Relaxed structures from a DFT study of Si on La's site next to interstitial O in La2O3 (P-3m1); at a 4-fold site of O

They can include metastable forms, forms that only their symmetry keeps from distorting, and reference structures, such as a clean host or a free molecule. Many lattices were held, and may come from another functional. Learned potentials proposed many of the starting structures, and made any amorphous part.

A supercell with the defect (47 La, 73 O and 1 Si atoms, charge -1), relaxed in PBEsol:
121
Lattice="0 13.6321 0 11.8057 -6.816 0 0 -6.816 -12.254" pbc="T T T"
O 9.882 -10.221 -12.25
O 1.623 -3.269 -12.174
O 3.903 -7.129 -12.099
O 6.237 -3.277 -12.138
O 5.933 1.101 -11.088
La 3.884 2.24 -10.86
La 3.929 -4.618 -10.753
La 7.89 2.316 -10.782
La 11.79 -11.303 -10.725
La 5.831 -7.998 -10.719
La 9.859 -7.913 -10.694
La 7.863 -4.502 -10.732
La 1.927 -1.157 -10.732
La 5.931 -1.213 -10.736
La 9.832 -1.088 -10.729
La 0.001 2.288 -10.737
La 2.007 5.626 -10.7
O 7.915 -9.064 -10.101
O 1.95 -5.676 -10.091
O 5.895 -5.683 -10.097
O 9.841 -5.655 -10.061
O 3.94 -2.366 -10.143
O 11.762 -2.265 -10.094
O 1.931 1.149 -10.119
O 9.813 1.185 -10.059
O 11.744 -9.069 -9.96
O 7.92 -2.245 -9.986
O 3.911 4.435 -10.002
O 4.106 2.071 -8.604
O 5.904 -1.009 -8.364
O 7.699 2.189 -8.401
O 7.842 -4.532 -8.271
O 1.979 -1.106 -8.293
O 0.027 2.25 -8.322
O 5.84 5.64 -8.298
O 2.009 5.659 -8.288
O 11.789 -11.355 -8.236
O 9.908 -7.871 -8.181
O 3.935 -4.679 -8.214
O 9.75 -1.029 -8.204
La 3.956 -2.326 -7.66
La 9.74 1.224 -7.664
La 7.875 4.542 -7.652
La 1.93 7.907 -7.65
La 5.929 -5.754 -7.64
La 9.842 -5.591 -7.64
La 0.052 -2.256 -7.605
La 7.821 -2.242 -7.626
La 11.746 -2.246 -7.643
La 2.044 1.171 -7.628
La 3.937 4.402 -7.582
La 5.752 1.189 -7.259
O 9.82 -3.413 -6.18
O 7.771 -6.829 -6.118
O 2.017 -3.387 -6.12
O 5.89 -3.358 -6.095
O 4.009 -0.546 -6.112
O 3.857 2.288 -6.076
O 9.723 3.364 -6.142
O 6.355 3.61 -6.129
O 1.466 3.668 -6.121
O 0.071 6.797 -6.063
O 0.312 0.14 -5.987
O 3.959 6.474 -5.963
O 7.66 0.113 -5.939
La 1.901 5.581 -4.676
La 9.877 -7.946 -4.619
La 3.946 -4.591 -4.556
La 7.849 -4.569 -4.591
La 5.823 -1.175 -4.605
La 2.081 -1.128 -4.646
La 9.788 -1.114 -4.584
La 0.075 2.328 -4.645
La 7.849 2.365 -4.612
La 5.915 5.592 -4.611
La 0.026 9.048 -4.62
Si 3.92 2.28 -4.436
O 9.846 -5.67 -4.021
O 9.836 1.161 -3.972
O 5.331 1.482 -3.959
O 1.986 7.917 -3.966
O 5.902 7.911 -3.956
O 0.056 11.339 -4.043
O 7.838 -2.3 -3.949
O 11.68 -2.26 -3.9
O 2.558 1.474 -3.862
O 3.942 3.871 -3.885
O 7.943 4.61 -3.885
O 3.939 -2.388 -3.844
O 5.887 -1.001 -2.251
O 0.077 2.221 -2.257
O 1.969 5.587 -2.298
O 9.962 5.676 -2.271
O 9.767 -1.094 -2.179
O 1.971 -1.047 -2.245
O 7.808 2.247 -2.248
O 5.83 5.647 -2.157
O 0.01 9.075 -2.192
O 7.853 -4.568 -2.122
O 3.952 9.001 -2.068
La 9.882 -5.719 -1.551
La 0.059 11.353 -1.57
La 3.951 -2.272 -1.472
La 11.747 -2.29 -1.511
La 7.807 -2.236 -1.522
La 9.803 1.157 -1.534
La 7.941 4.567 -1.487
La 1.954 7.839 -1.55
La 5.923 7.898 -1.456
La 1.945 1.134 -1.416
La 5.927 1.169 -1.436
La 3.874 4.546 -1.433
O 3.932 2.266 -1.045
O 5.908 -3.084 -0.108
O 0.002 0.058 -0.053
O 7.836 0.1 -0.063
O 9.802 3.407 -0.06
O 3.624 6.601 -0.099
O 8.186 6.641 -0.132
O 11.773 -0.06 -0.015
O 1.952 10.297 -0.002

A supercell with the defect (47 La, 73 O and 1 Si atoms, charge -1), relaxed in RPBE:
121
Lattice="0 13.6321 0 11.8057 -6.816 0 0 -6.816 -12.254" pbc="T T T"
O 1.645 -3.274 -12.173
O 3.908 -7.107 -12.117
O 6.211 -3.289 -12.149
O 5.935 1.102 -11.007
La 3.889 2.236 -10.877
La 3.931 -4.614 -10.759
La 7.889 2.308 -10.785
La 11.793 -11.306 -10.725
La 5.841 -7.998 -10.722
La 9.85 -7.907 -10.711
La 7.867 -4.507 -10.73
La 1.928 -1.154 -10.73
La 5.928 -1.206 -10.74
La 9.835 -1.089 -10.737
La -0.001 2.288 -10.749
La 2.002 5.633 -10.706
O 7.917 -9.067 -10.101
O 1.952 -5.674 -10.098
O 5.899 -5.684 -10.105
O 9.842 -5.655 -10.064
O 3.936 -2.365 -10.143
O 11.763 -2.262 -10.098
O 1.928 1.149 -10.131
O 9.82 1.181 -10.064
O 11.739 -9.067 -9.969
O 7.922 -2.249 -9.992
O 3.91 4.438 -10.018
O 4.104 2.073 -8.613
O 5.904 -1.004 -8.36
O 7.7 2.182 -8.393
O 7.845 -4.536 -8.256
O 1.977 -1.102 -8.286
O 0.031 2.251 -8.314
O 5.84 5.64 -8.292
O 2.015 5.661 -8.284
O 11.793 -11.355 -8.227
O 9.907 -7.869 -8.167
O 3.939 -4.68 -8.216
O 9.748 -1.032 -8.197
La 3.955 -2.331 -7.656
La 5.927 -5.753 -7.625
La 9.852 -5.596 -7.62
La 0.049 -2.254 -7.592
La 7.818 -2.242 -7.614
La 11.747 -2.241 -7.64
La 2.049 1.178 -7.621
La 9.748 1.218 -7.646
La 3.936 4.395 -7.581
La 7.882 4.541 -7.648
La 1.937 7.907 -7.632
La 5.762 1.186 -7.288
O 9.821 -3.4 -6.165
O 7.79 -6.832 -6.109
O 2.024 -3.405 -6.127
O 5.887 -3.374 -6.106
O 3.998 -0.536 -6.112
O 3.863 2.284 -6.074
O 9.74 3.372 -6.143
O 6.342 3.614 -6.129
O 1.491 3.663 -6.131
O 0.047 6.8 -6.079
O 0.281 0.136 -5.994
O 3.956 6.517 -5.968
O 7.674 0.103 -5.943
La 1.919 5.577 -4.672
La 9.876 -7.941 -4.635
La 3.945 -4.598 -4.576
La 7.851 -4.566 -4.604
La 5.823 -1.16 -4.602
La 2.08 -1.115 -4.646
La 9.79 -1.116 -4.604
La 0.083 2.326 -4.647
La 7.835 2.354 -4.609
La 5.911 5.588 -4.614
La 0.021 9.054 -4.635
Si 3.921 2.279 -4.435
O 0.058 -2.288 -4.059
O 9.852 -5.662 -4.03
O 7.834 -2.297 -3.96
O 9.829 1.164 -3.984
O 1.982 7.913 -3.976
O 5.903 7.908 -3.958
O 11.691 -2.256 -3.905
O 2.554 1.471 -3.871
O 5.329 1.482 -3.949
O 3.941 3.875 -3.893
O 7.942 4.605 -3.887
O 3.939 -2.39 -3.849
O 0.079 2.221 -2.252
O 1.98 5.592 -2.288
O 9.957 5.682 -2.262
O 9.772 -1.095 -2.177
O 1.971 -1.044 -2.243
O 5.889 -1.002 -2.243
O 7.805 2.239 -2.237
O 5.833 5.645 -2.158
O 0.008 9.078 -2.192
O 7.855 -4.569 -2.124
O 3.952 9 -2.06
La 0.055 11.355 -1.559
La 9.879 -5.709 -1.546
La 3.948 -2.276 -1.473
La 11.751 -2.286 -1.507
La 7.819 -2.242 -1.515
La 9.811 1.154 -1.529
La 7.937 4.565 -1.484
La 1.95 7.851 -1.543
La 1.948 1.133 -1.407
La 5.92 1.166 -1.421
La 3.884 4.546 -1.422
La 5.927 7.899 -1.449
O 3.93 2.266 -1.088
O 5.914 -3.123 -0.104
O 9.814 3.411 -0.057
O 3.664 6.618 -0.079
O 8.149 6.66 -0.126
O 9.876 -3.404 -0.019
O 0.005 0.044 -0.036
O 11.77 -0.045 -0.026
O 7.857 0.07 -0.034
O 1.939 10.289 -0.024
